Formula & Space group & Method & Remark & ΔE_mix vs. P-4m2 Li2MgCdBi2 and P-4m2 Li2MgCdSb2 [meV atom⁻¹] \\
\hline
Li4Mg2Cd2Bi3Sb & #42 & HSE06 hybrid DFT & doubtful: it includes the strain energy of another functional's geometry & 0.898 \\